Calculated properties

## triclinic ZrTiSi4 (P-1), (010) slab, d_slab = 5.0 Å
DFT (PBEsol) results
electronic density of states near the Fermi level (within about 0.2 eV): 0.460 states/eV per atom

## cubic HfRhPdSn (F-43m), (110) slab, d_slab = 6.9 Å
hybrid DFT (HSE06) results
electronic density of states near the Fermi level (within about 0.2 eV): 0.425 states/eV per atom

## Sc3Pt4In (R-3m), (10-10) surface, 4.0 Å film
DFT (r2SCAN) results
electronic density of states near the Fermi level (within about 0.2 eV): 0.589 states/eV per atom

## hexagonal Ca2Pd3Sb (P6_3/mmc), (10-10) slab, d_slab = 14.5 Å
TASK results
electronic density of states near the Fermi level (within about 0.2 eV): 0.445 states/eV per atom

## tetragonal SrMgAg5 (I-4m2), (100) slab, d_slab = 3.6 Å
r2SCAN+SOC results
electronic density of states near the Fermi level (within about 0.2 eV): 0.377 states/eV per atom

## UHg2 (P6/mmm), (10-10) surface, 13.2 Å film
WC results
electronic density of states near the Fermi level (within about 0.2 eV): 1.828 states/eV per atom
electron spin polarization in an energy window around EF: 55.95 %
largest single-site spin moment (m_max): 2.741 Bohr magnetons

## rhombohedral CoNiCu2 (R3m), (11-20) slab, d_slab = 6.2 Å
DFT-LDA results
electronic density of states near the Fermi level (within about 0.2 eV): 0.964 states/eV per atom
electron spin polarization in an energy window around EF: -67.34 %
largest single-site spin moment (m_max): 1.812 Bohr magnetons

## monoclinic NbW2S3Te3 (Cm), isolated sheet, layer number N = 1
rev-vdW-DF2 results
electronic density of states near the Fermi level (within about 0.2 eV): 0.432 states/eV per atom

## orthorhombic Ag3SeF2 (Immm), (010) slab, d_slab = 10.3 Å
TM results
electronic density of states near the Fermi level (within about 0.2 eV): 0.261 states/eV per atom

## tetragonal Ni3ZnAl2 (P4/mmm), (110) slab, d_slab = 4.1 Å
hybrid DFT (HSE06) results
electronic density of states near the Fermi level (within about 0.2 eV): 0.431 states/eV per atom

## Ba2Ag6In (P-3m1), (10-11) surface, 8.2 Å film
BLYP results
electronic density of states near the Fermi level (within about 0.2 eV): 0.569 states/eV per atom

## tetragonal Mo2IrNiGe2 (P-4m2), (001) slab, d_slab = 12.6 Å
HSEsol results
electronic density of states near the Fermi level (within about 0.2 eV): 0.372 states/eV per atom
electron spin polarization in an energy window around EF: 2.97 %
largest single-site spin moment (m_max): 1.132 Bohr magnetons